First-principles data

- Sr$_{2}$CuSi$_{3}$ (No. 69): r²SCAN energy of formation -0.55 eV per atom
- Sr$_{2}$PdO$_{4}$ (No. 139): r²SCAN energy of formation -2.01 eV per atom
- LaY$_{2}$Co (No. 62): r²SCAN energy of formation -0.05 eV per atom
- Cs$_{2}$CdSnSe$_{4}$ (No. 121): r2SCAN+rVV10 energy of formation -1.02 eV per atom
- Ti2GeH (I4/mcm): r²SCAN energy of formation -0.69 eV per atom
- YZrF$_{7}$ (No. 4): r2SCAN0 energy of formation -4.35 eV per atom
- Pt$_{2}$SnBi$_{3}$ (No. 4): r2SCAN+rVV10 energy of formation -0.28 eV per atom
- AuSbF$_{6}$ (No. 148): r²SCAN energy of formation -1.95 eV per atom
- AuK3Te (Pnma): r²SCAN energy of formation -0.78 eV per atom
- Hf$_{3}$Sn (No. 63): r²SCAN energy of formation -0.26 eV per atom
- ScTc (No. 51): r²SCAN energy of formation -0.03 eV per atom
- Sr$_{3}$Al$_{2}$N$_{4}$ (No. 52): HSE energy of formation -1.04 eV per atom
- PrNiSb (No. 194): r²SCAN energy of formation -0.92 eV per atom
- Cu$_{3}$In (No. 59): r²SCAN energy of formation -0.01 eV per atom
- SrSn$_{3}$O$_{4}$ (No. 190): HSE energy of formation -1.66 eV per atom
- Na$_{6}$Au$_{2}$Zn (No. 166): r²SCAN energy of formation -0.19 eV per atom